Computed values

At the PBE level, ordered Ga0.6Al0.4P [#119] (same cell size and shape as Ga3Al2As5) (remark: doubtful) shows a static dielectric constant κ of 14.